Computed values

We ran r2SCAN+rVV10 on the (100) surface of KAgF3 in Pnma (slab thickness = 12.3 Å) and found that its D(E) averaged from about 0.2 eV below to about 0.2 eV above EF is 0.238 states/eV per atom.
When the (11-20) surface of Nb2WTiC4 in R3m (7.7 Å film) is calculated with BEEF-vdW (remark: doubtful: it includes the strain energy of another functional's geometry), the surface formation energy is 3.07 J m-2.
When Sb substituting for As in CaYNi2As2 in P-3m1 (5.56% Sb) is calculated with DFT-HSE06, the D(E) averaged from about 0.4 eV below to about 0.4 eV above EF is 0.242 states/eV per atom.
When MoPt in Pmma is calculated with DFT-r2SCAN, the V/N is 15.1 Å^3/atom.